compound, symmetry, method, result
Nb-V-Mo compound NbVMo, Imma, r2SCAN, mean atoms-in-molecules (AIM) basin volume for Nb 16.4 Å^3; mean atoms-in-molecules (AIM) basin volume for V 12.5 Å^3; mean atoms-in-molecules (AIM) basin volume for Mo 19.4 Å^3
lithium yttrium molybdate (LiYMo2O8), P-1, r2SCAN, yttrium 4d occupation number per atom 1.1; occupied Y 4d band center relative to the valence band maximum -3.07 eV; molybdenum 4d occupation number per atom 3.4; occupied Mo 4d band center relative to the valence band maximum -3.83 eV; oxygen 2p occupation number per atom 4.8; occupied O 2p band center relative to the valence band maximum -2.12 eV
Ca-La-Mg-In compound CaLaMgIn, F-43m, r2SCAN, reflectivity for light of wavelength 450 nm 65 %; reflectivity for light of wavelength 550 nm 66 %; reflectivity for light of wavelength 633 nm 61 %; reflectivity for light of wavelength 650 nm 60 %
Na2Cr2SiSe6, C2/m, r2SCAN, effective electron mass at 4° to the a direction 1.1 m_e; electron effective mass along b 1.7 m_e; effective electron mass at 4° to the ab-plane normal 6.9 m_e